orthorhombic PrCo2Ni3 in Pmma was studied in r2SCAN, where its ΔEf equals -0.08 eV per atom. Within PBE, tetragonal Rh2MoO6 in P4_2/mnm is found to have a ΔEf of -1.24 eV per atom.